With DFT-PBEsol, we obtain for Cd5Se4Te (R3m) a Voigt–Reuss–Hill shear modulus of 14.72 GPa, a polycrystalline Young's modulus (Hill) of 40.16 GPa, a C$_{11}$ of 73.29 GPa, a C$_{12}$ of 39.51 GPa, a C$_{13}$ of 34.90 GPa and a C$_{33}$ of 77.96 GPa.
Calculations on CaZnP (C2/m) with DFT-PBEsol yield a Voigt–Reuss–Hill shear modulus of 32.04 GPa, a polycrystalline Young's modulus (Hill) of 82.27 GPa, a Poisson's ratio (Voigt–Reuss–Hill average) of 0.284, a polycrystalline longitudinal sound velocity of 5.367 km/s and a polycrystalline transverse sound velocity of 2.948 km/s.